We ran SevenNet-0+D3(BJ) (machine-learned potential) on ordered In₀.₇₅Ga₀.₂₅Se₀.₇₅S₀.₂₅ in P3m1 (ε_[11-20] = +2.4%, uniaxial) and found that its energy difference ΔE with respect to the unstrained lattice is 2.548 meV per atom and its σ_uniaxial (tensile > 0) is 1.214 GPa.
We ran r2SCAN meta-GGA on TaIrSi in Pnma (remark: doubtful: it includes the strain energy of another functional's geometry) and found that its E_f is -0.87 eV per atom.
We ran DFT (PBEsol) on Zn₂SnS₂Se in Imm2 and found that its lattice parameter a is 3.749 Å, its unit-cell edge length b is 5.433 Å, its length of lattice vector c is 11.28 Å, its mass per unit volume is 5.673 g/cm3 and its ⟨d_NN⟩ is 2.565 Å.
When a freestanding sheet of CdNiCl₄ is calculated with DFT (PBEsol), the EA is 5.58 eV.
When layered perovskite K₂La₂Ti₃O₁₀ (biaxially strained by -0.8% in the (110) plane) is calculated with DFT (PBE), the electron effective mass m* is 0.63 m0.
When InAlPSb in P-4m2 (-3% uniaxial strain along [100]) is calculated with SevenNet-l3i5 (machine-learned potential), the lowest ω_opt(Γ) (< 0 if imaginary) is 50.58 cm⁻¹.
When NaNi5O6 in C2/m is calculated with PBE+U, the E_f is -1.24 eV per atom.
We ran DFT (PBEsol) on TiCoPtAl in Pmmm and found that its lattice parameter a is 3.505 Å, its unit-cell edge length b is 3.838 Å, its length of lattice vector c is 4.005 Å, its mass per unit volume is 10.14 g/cm3 and its ⟨d_NN⟩ is 2.599 Å.